DFT (PBEsol) run on NiHgAl4 in R-3m, biaxially strained by -3% in the (0001) plane, cell otherwise fixed finished: nearest-neighbor distance averaged over all atoms = 2.397 Å, minimum first-shell distance around Hg = 2.614 Å, d_max from Hg to its first coordination shell = 2.810 Å
DFT (PBE) run on ordered In0.5Al0.5P0.5As0.5 in Pmm2, 1.5 GPa (remark: without LO-TO splitting) finished: ω_max(Γ) = 398 cm⁻¹
DFT (PBEsol) run on Ba3Zr3In2C2 in P-4m2 finished: DOS within ~0.2 eV of EF = 0.555 states/eV per atom
SevenNet-l3i5 (machine-learned potential) run on LaBiAl2O6 in Fm-3m finished: enthalpy of formation = -2.66 eV/atom
MACE-MPA-0 (machine-learned potential) run on Pb2RuHfO6 in I4/m finished: enthalpy of formation = -1.92 eV/atom
PET-OMat-S (machine-learned potential) run on FeCoB2 in Pmn21, ε_biax = +1% in the (001) plane finished: cell volume per atom = 8.0 Å³/atom
DFT-LDA run on RuNiGeSi in Pm (remark: doubtful) finished: DOS within ~0.2 eV of EF = 0.270 states/eV per atom
r2SCAN meta-GGA run on LiOs2CuO6 in R32 finished: DOS within ~0.2 eV of EF = 0.669 states/eV per atom